compound & symmetry & case & functional & remark & result \\
\hline
WBaTeO$_{5}$F$_{2}$ & P2$_{1}$/c, #14 & neutral vacant Te site (Va$_{\mathrm{Te}}$) & r2SCAN+rVV10 & - & net moment change per monovacancy (ΔM$_{vac}$) 0.00 Bohr magnetons \\
ScAsTe & Pnma, #62 & - & r2SCAN+rVV10 & - & shear elastic modulus 50 GPa; Young modulus 124 GPa \\
Sn$_{2}$TiO$_{6}$ & P4$_{2}$/mnm, #136 & - & r2SCAN & - & calculated bandgap 2.21 eV \\
MnZnGeO$_{4}$ (001) surface & P4$_{3}$22, #95 & - & r2SCAN+U+rVV10 & - & IE (semilocal DFT) 4.87 eV; electron affinity (semilocal DFT) 3.61 eV \\
TiHfP & Pnma, #62 & - & r2SCAN & - & formation energy -1.21 eV atom⁻¹ \\
HfZr9In2 & P4/mmm & - & r2SCAN & - & B$_{0}$ 98 GPa \\
Ti4NH3 & R-3m & (0001) surface & RPBE & on the Ti side of (0001), next to Ti & dissociation barrier of adsorbed N$_{2}$ (RPBE) 0.89 eV; E$_{ads}$(dissociated N$_{2}$, adjacent fragments, RPBE) -5.11 eV \\
ordered Mg$_{0.2}$Hg$_{0.8}$O & P3m1, #156 & - & r2SCAN+rVV10 & - & ρ 9.52 g/cm3; energy relative to the most stable decomposition products 207 meV/atom; cohesive energy per atom 2.66 eV atom⁻¹; density of states at the Fermi level 0.11 per eV per atom \\